crystal & symmetry & system & method & remark & result \\
\hline
RuNb3 & Fm-3m & - & r²SCAN & - & mean atomic volume 16.6 Å³/atom \\
InTlK2Se4 & I-4 & - & r2SCAN+rVV10 & - & NN In–Se separation 2.58 Å; NN Tl–Se separation 2.66 Å; NN K–Se separation 3.24 Å \\
AuNb2Zr2 & I4/mmm & - & r²SCAN & - & formation energy from the elements -0.27 eV/atom \\
CaFeSiO5 & C2/c & - & r2SCAN+U & - & E(VB) − E(VB−1) in the spin channel of the valence-band maximum 0.01 eV \\
InIrZr & Pnma & Mössbauer signal from 193Ir nuclei & r²SCAN & - & Ir Mössbauer isomer shift with respect to iridium metal 1.38 mm/s \\
LaCoCuAl5 & Imm2 & - & r²SCAN & - & real relative permittivity (n² − k²) at 633 nm 5.4; dielectric loss factor ε″ at 633 nm wavelength 24 \\
CrMg3N3 & Cmcm & - & r²SCAN & - & theoretical density 3.41 g cm⁻³ \\
UAg2Rb2S4 & C2/m & - & HSE06 & - & computed bandgap 2.29 eV \\
Ti5Pt6Al & Cmmm & - & r²SCAN & - & magnetic moment per atom 0.06 Bohr magnetons per atom \\
Ga6Cs2Ge3S14 & P-3m1 & - & r2SCAN+rVV10 shifted to the HSE06 gap & - & computed absorption onset relative to the band gap 1.09 eV; direct absorption onset at α = 10 μm⁻¹ 3.88 eV; α at 589 nm (direct transitions only) 0.00 per μm; ideal PCE at 0.5 μm absorber thickness (direct transitions only) 1.4 % \\
UCe3Rb4Se8 & R-3m & - & r2SCAN+rVV10 & - & NN U–Se separation 2.98 Å; NN Ce–Se separation 3.00 Å; NN Rb–Se separation 3.44 Å \\
Pd4ZrAs2 & P42/mnm & - & r²SCAN & - & per-atom electron population of the occupied Zr(4d) states 2.9; occupied Zr 4d band center relative to the Fermi level -2.29 eV; per-atom electron population of the occupied Pd(4d) states 9.2; occupied Pd 4d band center relative to the Fermi level -3.34 eV; per-atom electron population of the occupied As(4s) states 1.6; occupied As 4s band center relative to the Fermi level -12.30 eV \\
TmCs2Te3O12 & R-3m & - & r²SCAN & 4f levels left out & total magnetic moment μ_tot excluding 4f electrons 1 μB per formula unit; magnetization μ₀M without 4f moments 0.040 T; spin polarization P at E_F (%, excl. 4f moments) -96 \\
Ga3Y10Te3 & P-62m & - & r²SCAN & metallic, and in good metals electrons carry most of the heat & K/μ 1.62; longitudinal elastic wave velocity (v_l) 4.55 km/s; transverse elastic wave velocity v_t 2.65 km/s; average sound velocity 2.94 km/s; T_D 292 K; minimum phonon thermal conductivity 0.61 W/(m·K) \\
SnNiGe & Pnma & - & r²SCAN & - & volume-normalized absorption cross section of a small nanosphere in water (400–700 nm) 13 μm²/μm³; volume-normalized absorption cross section of a small nanosphere in water (700–1350 nm) 5.2 μm²/μm³ \\
SrIrPdGaSn & P4/nmm & - & r²SCAN & - & density of electronic states at ε_F 0.45 per eV per atom \\
LiGeTaO5 & C2/c & - & r²SCAN & - & electron effective mass along a direction 4° from [001] 0.65 m₀; CB effective mass m_e* at 4° from the a* direction 1.7 m₀; electron effective mass along [010] 4.1 m₀ \\
PdNiSb & P4/nmm & - & r²SCAN & elastically unstable & theoretical density 9.75 g cm⁻³ \\
FePdSbO6 & P-31c & - & r2SCAN+U & - & main component V_zz of the EFG tensor at O -13.9 ×10²¹ V/m²; electric field gradient asymmetry η at the oxygen nucleus 0.33; absolute value of eQV_zz/h at the oxygen nucleus 8.58 MHz; highest pure quadrupole resonance frequency of oxygen 2.52 MHz \\
Ac3PrRb4O8 & R-3m & - & r²SCAN & - & effective mass of electrons 0.48 m₀ \\
Zn10ScY & Pmmm & - & r²SCAN & - & formation energy from the elements -0.30 eV/atom \\
SnCu2 & Fd-3m & - & r²SCAN & - & real relative permittivity (n² − k²) at 633 nm -23; dielectric loss factor ε″ at 633 nm wavelength 31 \\
RbCuUS4 & P-1 & - & r²SCAN & - & m_e* (9° from c*) 3.9 m₀; effective mass m_n* for electrons 9° away from the a axis 8.1 m₀ \\
BiBa3O6 & R-3 & - & r²SCAN & - & NN Bi–O separation 2.11 Å; NN Ba–O separation 2.59 Å \\
Sc3PdO6 & R-3 & - & r²SCAN & - & C11 257 GPa; C12 110 GPa; C13 149 GPa; C33 276 GPa; C44 74.8 GPa; C14 -4.9 GPa \\
InMgCa & P4/nmm & - & r²SCAN & elastically unstable & C11 32.1 GPa; C12 44.9 GPa; C13 31.7 GPa; C33 57.6 GPa; C44 27.9 GPa; C66 37.9 GPa \\
BaZnMoF7 & P21/c & - & r2SCAN+U & - & per-atom electron population of the occupied Ba(5p) states 6.0; centroid of the occupied Ba 5p PDOS (E_VBM = 0) -10.95 eV; per-atom electron population of the occupied Zn(3d) states 10; centroid of the occupied Zn 3d PDOS (E_VBM = 0) -4.50 eV; per-atom electron population of the occupied Mo(4d) states 3.8; centroid of the occupied Mo 4d PDOS (E_VBM = 0) -2.30 eV \\
AlPt4Sc2Si & Amm2 & - & r²SCAN & - & orbital-resolved DOS at E_F for Sc 3d (eV⁻¹ per Sc atom) 0.36; orbital-resolved DOS at E_F for Pt 5d (eV⁻¹ per Pt atom) 0.13; orbital-resolved DOS at E_F for Al 3p (eV⁻¹ per Al atom) 0.28; orbital-resolved DOS at E_F for Si 3p (eV⁻¹ per Si atom) 0.23 \\
SrPdCuSb2 & P4/nmm & - & r²SCAN & - & product of resistivity and electron mean free path along the least favourable axis 24.9 ×10⁻¹⁶ Ω m² \\
Al4Pt2Fe & R-3m & - & r²SCAN & - & average atomic basin volume of iron from Bader analysis 13.9 Å3; average atomic basin volume of platinum from Bader analysis 33.2 Å3; average atomic basin volume of aluminum from Bader analysis 6.1 Å3 \\
NaUCl5 & C2/c & - & HSE06 & - & largest magnitude of the magnetisation integrated over one U-centred atomic sphere 1.86 Bohr magnetons \\
La8RuAg2 & C2/m & - & r²SCAN & - & average atomic basin volume of lanthanum from Bader analysis 30.5 Å3; average atomic basin volume of ruthenium from Bader analysis 31.9 Å3; average atomic basin volume of silver from Bader analysis 35.5 Å3 \\